formula; space group; theory; volume [Å³ per atom]
CsLiTa2O6; Amm2; MACE-MPA-0+D3(BJ) (machine-learned potential); 13.4